DFT results

* trigonal CoFe3Pd2 in No. 156: PET-OMat-S (machine-learned potential) lowest zone-center optical phonon frequency (negative if imaginary) -61.48 1/cm
* hexagonal CdTe, +1% biaxial strain in the (0001) plane: DFT (LDA) lowest zone-center optical phonon frequency (negative if imaginary) 28.44 1/cm
* ZrCd2 in Fd-3m: PET-OMat-S (machine-learned potential) lowest zone-center optical phonon frequency (negative if imaginary) 23.17 1/cm
* orthorhombic N2NbV in No. 25: DFT-r2SCAN lowest zone-center optical phonon frequency (negative if imaginary) 262.1 1/cm
* tetragonal Ga4Ni in No. 139: PET-OMat-S (machine-learned potential) lowest zone-center optical phonon frequency (negative if imaginary) 67.54 1/cm
* cubic Fe2Ni in No. 225: r2SCAN+rVV10 lowest zone-center optical phonon frequency (negative if imaginary) 201.4 1/cm
* δ-TiH2 in Fm-3m, -2.4% uniaxial strain along [111]: DFT (LDA) lowest zone-center optical phonon frequency (negative if imaginary) 1144 1/cm
* Na3LiI4 in P-43m: DFT-PBE lowest zone-center optical phonon frequency (negative if imaginary) 26.08 1/cm, average high-frequency dielectric constant 2.710, mean long-wavelength refractive index 1.646, birefringence (ne − no) 0.000
* Sr2NbZrO6 in P4/mmm: MACE-MPA-0 (machine-learned potential) lowest zone-center optical phonon frequency (negative if imaginary) -129.2 1/cm
* MoSSe, freestanding sheet: DFT (LDA) lowest zone-center optical phonon frequency (negative if imaginary) 209.4 1/cm
* tetragonal CdGeP2 in No. 115, at 2 GPa: MACE-MPA-0 (machine-learned potential) lowest zone-center optical phonon frequency (negative if imaginary) 56.72 1/cm
* orthorhombic As2Na2Pd in No. 63: DFT-PBEsol lowest zone-center optical phonon frequency (negative if imaginary) 39.00 1/cm
* tetragonal ordered Ge0.25Si0.75 in No. 115, +3.6% biaxial strain in the (100) plane: PET-OMAD-S (machine-learned potential) lowest zone-center optical phonon frequency (negative if imaginary) 124.7 1/cm
* monoclinic GeN4Si2 in No. 6: DFT-PBE lowest zone-center optical phonon frequency (negative if imaginary) 135.0 1/cm, average high-frequency dielectric constant 4.551
* tetragonal ordered Si0.5Ge0.25Sn0.25 in No. 115, +2% biaxial strain in the (001) plane, other dimensions held: DFT (LDA) lowest zone-center optical phonon frequency (negative if imaginary) 77.72 1/cm
* tetragonal Al2GaN4Sc in No. 111, -1.6% biaxial strain in the (001) plane: DFT-PBEsol lowest zone-center optical phonon frequency (negative if imaginary) 208.9 1/cm, average high-frequency dielectric constant 5.691
* fluorite-type CoSi2 in No. 225, -3% biaxial strain in the (001) plane: DFT-r2SCAN lowest zone-center optical phonon frequency (negative if imaginary) 314.2 1/cm
* tetragonal CdTe3Zn2 in No. 119, +1.5% shear strain between [001] and [110]: DFT-PBE lowest zone-center optical phonon frequency (negative if imaginary) 40.11 1/cm
* PdZrP2 in P4/nmm: SevenNet-0 (machine-learned potential) lowest zone-center optical phonon frequency (negative if imaginary) -52.89 1/cm
* wurtzite AlAs, -3% biaxial strain in the (10-10) plane, other dimensions held: AM05 lowest zone-center optical phonon frequency (negative if imaginary) 58.83 1/cm
* tetragonal PbS2Sn in No. 123: DFT-r2SCAN lowest zone-center optical phonon frequency (negative if imaginary) -125.9 1/cm
* tetragonal AgCl8CuY2 in No. 81: SevenNet-l3i5 (machine-learned potential) lowest zone-center optical phonon frequency (negative if imaginary) 32.00 1/cm
* rhombohedral Ga5N6Sc in No. 146: DFT-r2SCAN lowest zone-center optical phonon frequency (negative if imaginary) 144.4 1/cm, average high-frequency dielectric constant 5.642, mean long-wavelength refractive index 2.375, birefringence (ne − no) 0.041
* trigonal Al2Cu in No. 164, +0.5% uniaxial strain along [1-100]: EAM (force field) (remark: doubtful: it relaxed to a cell whose proportions differ from the given one's by over 8%) lowest zone-center optical phonon frequency (negative if imaginary) 138.9 1/cm